Computed values

r2SCAN run on PdAuAgIn in P42/mmc, #131 finished: formation energy = -0.3 eV atom⁻¹
r2SCAN-L run on CsRbZn2Bi2 in P4mm, #99 finished: volume = 35 Å³ per atom
r2SCAN run on BaCa2Mg in Fm-3m finished: formation energy = 0.0 eV atom⁻¹
HSE06 run on LaCuO2 in P63/mmc, #194 finished: calculated smallest direct gap = 4.000 eV